DFT results

Crystal; Space group; Functional; Remark; Result
Hg2CdTe2S; Cmc2_1; HSE06+D3; -; calculated band gap Eg 0.75 eV
LiLaNdSbO6(01-1); P-1; DFT (r2SCAN); perhaps lowered by a distortion; surface energy σ 1.00 J/m²
TlYP2Se6(001); P2_1; r²SCAN+rVV10; -; surface energy σ 0.27 J/m²
Rb3TaO4; Pnma; hybrid DFT (HSE06); -; volume 22.4 Å³/atom
MoSi2-type Ti2Pd; I4/mmm; r²SCAN+rVV10; -; "intraband plasma frequency for a-axis polarisation 4.91 eV; b-axis plasma frequency 4.91 eV; plasma frequency along the c axis 4.00 eV; plasma frequency maximized over polarization directions 4.91 eV"
YPd2In; Fm-3m; isotropic Eliashberg theory in r²SCAN; -; Tc obtained from the isotropic Eliashberg equations with the r²SCAN functional 1.4 K
TmVO4; I41/amd; DFT-PBEsol; -; formation enthalpy -3.12 eV/atom
Y2Al; Pnma; DFT (r2SCAN); -; "electrical resistivity of a square nanowire 8 nm wide at room temperature (r2SCAN, with any SOC correction) 105.4 μΩ cm; r2SCAN Drude scattering time τ of electrons at room temperature, including any SOC correction 8.4 fs; Ziman resistivity ρe-ph at T = 77 K 19.91 μΩ cm; plasma energy ħω_p calculated with r2SCAN, including any SOC shift 2.33 eV; temperature coefficient of the phonon-limited resistivity at room temperature (r2SCAN, with any spin-orbit correction) 0.353 % per K; ratio of worst-direction to best-direction resistivity in r2SCAN, after any SOC correction 1.92"